HSE predicts that the Nb–Si complex (Nb$_{Hf}$–Si$_{Hf}$) in baddeleyite-type HfO$_2$ (spin magnetic moments of 1 and 0 μB in charge states +2 and +1, respectively) (remark: the same atoms are lower as another defect) has a ΔQ (+2/+1) of 3.25 amu^½ Å and a maximum atomic displacement between charge states +2 and +1 of 0.26 Å.

r²SCAN gives the Ge–O complex (Ge$_{Si}$–O$_{C}$) in 4H-SiC (4H polytype, charge +2, on the C site with 4 Si at 1.88 to 1.90 Å and the Si site with 4 C at 1.89 to 1.90 Å, atom: C with 3 Si at 1.88 to 1.92 Å and 1 Ge at 1.90 Å, 1.9 Å from the defect) a net Bader charge on C in the ground state of -2.40 e and a defect-induced change in the Bader charge on carbon of 0.37 e.

HSE06 ΔSCF on r²SCAN+rVV10 geometries gives an O atom (bonded to C, and to Si of the surface) of intact adsorbed hexafluoroacetylacetone (enol) on NH$_2$-, OH- and NH-terminated amorphous Si$_2$N$_2$O (1.7, 3.4 and 3.4 per nm², respectively) (coverage = 0.85/nm2) (remark: its lab check passed, but had no case like this; one small patch, and a learned potential made the glass; the surface is metastable, as it has a lower form; at best metastable, as a reacted form is lower) a binding energy E$_b$ of the oxygen 1s level with respect to the vacuum level of the surface without adsorbates (calibrated to one measured line) of 537.24 eV and a ΔE$_B$(O 1s) relative to the substrate line of 0.92 eV.

GGA-PBEsol gives the band of the skeletal bend at CH bonded to two C and Ru (mixed with the skeletal bend at Ru bonded to six C and N; skeletal bend at C bonded to O and Ru; the lower in wavenumber of 2 such; 2 modes per cell) at the reacting site after the step Ru(chd)(CO)3 → Ru(chd)(CO)2* + CO (chd = 1,3-cyclohexadiene) on β-Si$_3$N$_4$(0001) covered with NH$_2$ (6.0 nm⁻²) and NH (6.0 nm⁻²) (lateral cell size 1.5 nm²) (remark: such values missed their lab check in r2SCAN+rVV10; the product may have lower forms) an intensity-weighted band centre (harmonic) of 529 cm⁻¹.

r²SCAN predicts that silicon dangling bond backed by one germanium, one oxygen and one silicon atom near the interface of HfO$_2$/SiO$_2$ on Si$_{0.75}$Ge$_{0.25}$(001) strained to the silicon lattice (0.6 Å into the Si0.75Ge0.25 from interface 1, the upper (001) face of Si0.75Ge0.25 against SiO2, total charge 0, reaction: Si• + H2O → Si-OH + H) (remark: one path at one site in one model; the released atom ends up bonded, not free; an end point may not be fully relaxed; not checked against measurements) has a transition-state energy, E$_{TS}$, with the bare neutral dangling bond and H$_2$O in the gas phase as the energy zero of 0.24 eV.

r²SCAN molecular dynamics predicts that one impact of a neutral 25 eV Kr atom on (2×1)-reconstructed silicon (100) surface with one bromine atom bonded to each dimer atom (0° incidence, line of flight 0.93 Å from Br located 2.1 Å above the top and 0.70 Å from Si located at the top, surface temperature 0 K, depths relative to the host's highest atom, below positive) (remark: one trajectory, not a mean) has a potential energy change at 1.3 fs of -0.02 eV, a potential energy change at 9.8 fs of 0.02 eV, a potential energy change at 18.4 fs of 0.58 eV, a potential energy change at 27.3 fs of 3.89 eV, a potential energy change at 37.7 fs of 10.75 eV and a potential energy change at 53.6 fs of 3.35 eV.

HSE06 on r²SCAN geometries predicts that the O atom (of those within 4 Å) whose 1s level changes most at interstitial H (charge -1) in amorphous In-Zn oxide (In:Zn = 1:1) (remark: such values missed their lab check; a learned potential made the glass; some sites may ionize in a larger cell; some sites aren't minima in HSE06; some sites include a lasting rearrangement of the glass; most sites probably have a lower form) has a mean magnitude of the ¹⁷O quadrupolar coupling constant C_Q over 29 sites of 3.75 MHz, a min abs(C_Q) of ¹⁷O over 29 sites of 1.42 MHz, a largest absolute ¹⁷O NQCC (C_Q) of 29 oxygen sites of 6.18 MHz, a standard deviation (1σ) of the magnitude of the ¹⁷O quadrupolar coupling constant C_Q over 29 sites of 1.31 MHz, a ¹⁷O NMR quadrupolar coupling magnitude abs(C_Q), averaged over the 4 sites with 2 O–In and 1 O–Zn bonds each of 5.17 MHz and a ¹⁷O NMR quadrupolar coupling magnitude abs(C_Q), averaged over the 5 sites with 2 O–In and 2 O–Zn bonds each of 2.93 MHz.

HSE gives Pt on Hf's site in HfZrO4 (Pc) (polar orthorhombic phase, Hf and Zr in alternate (001) planes, charge +1, spin 1/2, about C1 symmetry, nucleus: Zr with 7 O at 2.01 to 2.38 Å, 2.38 Å from the atom with the most spin) (remark: hardly checked against measurements for such a metal; the isotropic part is numerically unsure by about 3 MHz; the isotropic part lacks core polarization) a smallest-magnitude principal value of the ⁹¹Zr hyperfine tensor of 5.67 MHz, a ⁹¹Zr principal hyperfine coupling constant of intermediate magnitude of 5.98 MHz and a largest-magnitude principal value of the ⁹¹Zr hyperfine tensor of 6.69 MHz.